DFT results

crystal & symmetry & case & method & remark & result \\
\hline
wurtzite GaN & P6$_3$mc & vacancy–Mn complex (v$_\text{N}$–Mn$_\text{Ga}$), charge +1, spin 2, about Cs symmetry, nucleus: Ga with 4 N at 1.94 to 1.96 Å, 3.13 Å from the atom with the most spin, mean of 2 alike & r2SCAN on HSE06 geometries & - & e²qQ/h for ⁶⁹Ga 6.86 MHz; ∫(ρ↑ − ρ↓) dV over the atom's Voronoi cell 0.011 electrons \\
a-InGaO (In:Ga = 2:1) & - & O atom (bonded to 4 In at 2.08 to 2.47 Å), melt-quench model no. 8, without defects & r2SCAN with semicore states & such values missed their lab check; a learned potential made the glass & ¹⁷O quadrupolar coupling constant C_Q -1.71 MHz \\
non-crystalline Ta$_2$O$_5$ with 4.7 surface OH per nm² & - & reaction O-Zr(NEtMe)3* + H2O → O-Zr(NEtMe)2(OH)* + HNEtMe (co-reactant's ligand exchange; following O-H* + Zr(NEtMe)4 → O-Zr(NEtMe)3* + HNEtMe; the grafted Zr is bonded to one O and one OH of the surface), in-plane supercell area 1.27 nm² & r2SCAN+rVV10 & one patch of a glass that a learned potential made; other bonds change too; the saddle covers only a later part of the step & lower bound on the TS imaginary frequency 214 cm-1 \\
the reaction Mo(PF3)6(g) + Si2H6(g) → MoSi2(s) + 6 PF3(g) + 3 H2(g) & - & - & RPBE//rev-vdW-DF2 & this method missed its lab check, putting depositions too far uphill & reaction Gibbs energy at 200 °C with all gaseous species at partial pressures of 1 bar -5.07 eV; reaction Gibbs energy at 300 °C with all gaseous species at partial pressures of 1 bar -6.08 eV; reaction Gibbs energy at 400 °C with all gaseous species at partial pressures of 1 bar -7.08 eV \\
BN & F$\bar{4}$3m & vacancy–C complex (v$_\text{B}$–C$_\text{B}$), charge -1, spin 1/2, about Cs symmetry, nucleus: C with 4 N at 1.40 to 1.55 Å, part of the defect, 4.05 Å from the atom with the most spin & hybrid DFT (HSE06) & - & A$_{iso}$(¹³C) 0.76 MHz; b(¹³C) (where A∥ = a + 2b) 0.38 MHz; ∫(ρ↑ − ρ↓) dV over the atom's Voronoi cell 0.001 electrons; p-orbital spin population in the atom's PAW sphere 0.001 electrons \\
reaction Ru(EtCp)2(g) + 31/3 O3(g) → Ru(s) + 14 CO2(g) + 6 H2(g) + 3 H2O(g) & - & - & optB88-vdW//rev-vdW-DF2 & this method missed its lab check, putting depositions too far uphill & E$_{elec}$(products) − E$_{elec}$(reactants) -75.93 eV; reaction Gibbs energy at 200 °C with all gaseous species at partial pressures of 1 bar -83.84 eV; reaction Gibbs energy at 300 °C with all gaseous species at partial pressures of 1 bar -85.35 eV; reaction Gibbs energy at 400 °C with all gaseous species at partial pressures of 1 bar -86.86 eV \\
wurtzite AlN & - & Re on the Al site (Re$_\text{Al}$), spin-polarized, total moment 1 μB at charge state -1 and 0 μB at charge state -2, not the lowest-energy structure but a metastable one at charge state -1 & DD-r2SCAN & a lower electronic state was found; such values missed their lab check & vertical emission energy for radiative electron capture at charge state -1 0.41 eV; vertical optical transition energy for electron ionization at q = -2 2.39 eV; classical (Franck-Condon) emission energy for radiative hole capture at charge -2 4.26 eV; vertical optical ionization energy, hole to the valence band, initial charge state -1 6.23 eV \\
Zn4SeS3 & P-43m & Sn on Se's site, an ordered alloy & hybrid DFT (HSE06) & - & ZPL energy for electron capture by the +1 charge state 1.56 eV; lattice relaxation energy for electron capture by the +1 charge state 0.53 eV; ⟨ħω⟩ (e⁻ capture, initial q = +1) 23 meV; Huang–Rhys factor (lower bound) for electron capture in the +1 charge state 22.9; classical CC-diagram barrier to nonradiative electron trapping by a defect of charge +1 0.51 eV; peak photon energy emitted if electron capture by the +1 charge state is radiative 1.03 eV \\